| formula | symmetry | functional | result |
|---|---|---|---|
| MnFeGa | Pnma | r2SCAN + SOC | Mn orbital magnetic moment (spin quantization axis along a) 0.016 μB; Fe orbital magnetic moment (spin quantization axis along a) 0.044 μB; Ga orbital magnetic moment (spin quantization axis along a) 0.001 μB; m_orb(Mn) for M ∥ c 0.013 μB; m_orb(Fe) for M ∥ c 0.045 μB; m_orb(Ga) for M ∥ c -0.003 μB |
| C10H15NO | P21 | r2SCAN+rVV10 | mean Bader charge on carbon atoms 0.14 e |